According to r2SCAN meta-GGA, ScNbV4 in F-43m has a min. optical phonon freq. at Γ (imag. as negative) of -95.71 1/cm.
At the HSE06 hybrid DFT level, K₂MoO₂S₂ in C2/c, No. 15 shows a min. optical phonon freq. at Γ (imag. as negative) of 42.60 1/cm.
According to PET-MAD-S 1.6 (machine-learned potential), Rb₂SrCdAs₂ in P4̄m2, No. 115 has a min. optical phonon freq. at Γ (imag. as negative) of 52.47 1/cm.
At the HISS level, Ag3TeO4F in P-43m shows a min. optical phonon freq. at Γ (imag. as negative) of 49.76 1/cm.